Computed values

Compound, Symmetry, Case, Method, Remark, Result
Mg4Cd10SnTe16, I-42m, -, r²SCAN+rVV10, -, magnetic moment 0.00 μB per atom
Ti15Sn4WO40, "P1, No. 1", -, r²SCANh, -, formation energy -2.97 eV per atom
Zr6TlB10Bi, "P3m1, No. 156", -, r²SCAN+rVV10, -, magnetic moment 0.00 μB per atom
HfSi5N8, "C2/m, No. 12", -, r2SCAN, -, shear modulus 107 GPa; Young's modulus 279 GPa
Zn6GaHfTiO4N5, "Cc, No. 9", -, HSE06, -, theoretical least direct gap 3.04 eV; density 6.13 g/cm³; energy above competing phases 81 meV/atom
BaGeAs2, I-42d, (211) surface, r2SCAN, may be polar, surface energy 0.57 J/m²
CuAs11S12Br12, "P1, No. 1", -, HSE06+D3, -, volume 24.3 Å³ per atom
Be2GaAl3O8, "P2_1/c, No. 14", -, r2SCAN, -, magnetic moment 0.00 μB per atom
SiTe2, "P6_3mc, No. 186", -, r²SCAN+rVV10, -, "barrier to sliding 1.39 meV/Å²; barrier to sliding, at the harder gap if there are two 1.39 meV/Å²"
Ru2MnSn, Fm-3m, -, r2SCAN, -, volume 14.9 Å³ per atom
NiZn2, "Cmcm, No. 63", -, r2SCAN, -, density 8.58 g/cm³; energy above competing phases 31 meV/atom; cohesive energy 2.72 eV/atom; states at Fermi level 0.33 per eV per atom
MgCr9Te10, "P-3m1, No. 164", H interstitial (H_i), r2SCAN, -, binding energy of one added H atom -0.93 eV; volume that one added H atom takes up 6.4 Å³; change of the cell's net moment with one H atom added -1 μB